Simulation summary

| formula | symmetry | system | method | remark | result |
|---|---|---|---|---|---|
| In6P2As3Sb | P-4m2 | neutral antisite In on the As sublattice (site 2 of 2), 24-atom cell | r2SCAN | - | average outward displacement of the defect's nearest neighbors 0.135 Å; maximum host-atom displacement 0.163 Å |
| beta-LiSn | - | neutral Sn vacancy (site 1 of 2), 24-atom cell | r2SCAN | - | average outward displacement of the defect's nearest neighbors -0.055 Å; maximum host-atom displacement 0.260 Å |
| Sn2Ge2Si3 | Cm | neutral Sn vacancy (next to 3 Si and 1 Sn), 42-atom cell | r2SCAN | doubtful: a label or description may not fit the structure that was computed | average outward displacement of the defect's nearest neighbors -0.773 Å |
| ScVP2O8 | C2/m | neutral O vacancy (site 2 of 3), 36-atom cell | r2SCAN | - | average outward displacement of the defect's nearest neighbors -0.194 Å; maximum host-atom displacement 0.203 Å |